Simulation summary

Zn3Mg3Se2Te4 [No. 156] / HSE06 / formation energy per atom: -0.9 eV/atom
In3GaSe3S [Cm] / r2SCAN / computed Eg: 1.1 eV